Calculated properties

| Compound | Case | Method | Remark | Isotropic 77Se hyperfine splitting constant of the atom bearing the most spin density, in the +1 charge state [MHz] |
|---|---|---|---|---|
| substitutional Se on the site of a threefold N with two Al and one Ga neighbours, near the SiO2/polar Al0.25Ga0.75N interface | N-face Al0.25Ga0.75N(000-1)/SiO2, interface no. 2, 1.0 Å on the Al0.25Ga0.75N side | HSE06 hybrid DFT | one site in one model; this method missed its lab check | 778.8 |